Calculated properties

Crystal & Case & Method & Remark & log10 of the reactive sticking coefficient at 300 °C, neglecting site blocking by the layer \\
\hline
dissociation of adsorbed NH$_3$ into adsorbed NH$_2$ and H on O-precovered Mo(110) (8.0 O atoms per nm²) & simulation cell of 1.12 nm² in the surface plane & harmonic transition-state theory on r2SCAN+rVV10//rev-vdW-DF2 & the same calculation in rev-vdW-DF2 missed its lab check on clean surfaces' barriers; any barrier to entering the layer is left out & -0.7 \\
cleavage reaction N$_2$H$_4$(a) → 2 NH$_2$(a) on the NH-covered Rh(111) facet (7.9 NH per square nanometre) & simulation cell of 1.01 nm² in the surface plane & harmonic transition-state theory on rev-vdW-DF2 & this method missed its lab check on clean surfaces' barriers; the barrier may be too high, as the path starts above the reactants' lowest state; the layer rearranges into a higher form than its reference, and a lower one may exist; any barrier to entering the layer is left out & -6.3 \\
reaction Ru(EtCp)(dmpd)* → Ru(CH3C(CH)CHC(CH2)CH3)(EtCp)* + H* on Ru(0001) precovered with 5.0 H per nm² & 1.59 nm² cell, dmpd: 2,4-dimethylpentadienyl & harmonic transition-state theory on rev-vdW-DF2 & this method missed its lab check on clean surfaces' barriers; the search may have missed a lower arrangement of the layer; any barrier to entering the layer is left out; may be too fast, as any rise to the separated fragments isn't counted & 0.0 \\
the reaction Ir(MeCp)(chd)* → Ir(chd)* + (MeCp)* on Ir(111) precovered with 3.7 NH per nm² & 1.61 nm² cell, chd: 1,3-cyclohexadiene & harmonic transition-state theory on rev-vdW-DF2 & this method missed its lab check on clean surfaces' barriers; the search may have missed a lower arrangement of the layer; any barrier to entering the layer is left out; DFT didn't follow the whole path; may be too fast, as any rise to the separated fragments isn't counted & -5.7 \\